First-principles data

At the HSE06 hybrid DFT level, the Sn_Hf–Si_Hf complex in monoclinic hafnium dioxide (space group P2_1/c) (charge -1, spin 1/2, about C1 symmetry, nucleus: O with 2 Hf at 2.01 to 2.11 Å and 1 Sn at 2.07 Å, 2.07 Å from the atom with the most spin) (remark: this charge is never the stable one) shows a smallest-magnitude principal value of the ¹⁷O hyperfine tensor of -44.5 MHz, a ¹⁷O principal hyperfine coupling constant (middle by magnitude) of -44.6 MHz, a largest-magnitude principal value of the ¹⁷O hyperfine tensor of -74.2 MHz and a core-polarisation term of the isotropic ¹⁷O HFCC of 7.41 MHz.